{"compound": "Zr4InC2", "space_group": "R-3m, no. 166", "method": "r2SCAN", "mean Bader charge (Zr) [e]": 1.35, "mean Bader charge (In) [e]": -0.96, "mean Bader charge (C) [e]": -2.21}
{"compound": "Sr3Pd4Sn4", "space_group": "Immm", "system": "119Sn Mössbauer spectrum", "method": "r2SCAN", "mean isomer shift against CaSnO3 or SnO2 [mm/s]": 1.87}
{"compound": "NiRhIr", "space_group": "C2/m, no. 12", "method": "r2SCAN", "shear modulus [GPa]": 132, "Young's modulus [GPa]": 339, "Poisson ratio": 0.29, "density [g/cm³]": 15.1, "hydrostatic bulk modulus [GPa]": 263, "universal anisotropy index": 0.69}
{"compound": "MnGa2SeS3", "space_group": "P1, no. 1", "method": "r2SCAN", "mean Bader basin volume (Mn) [Å³]": 14.5, "mean Bader basin volume (Ga) [Å³]": 13.0, "mean Bader basin volume (Se) [Å³]": 31.8, "mean Bader basin volume (S) [Å³]": 28.8}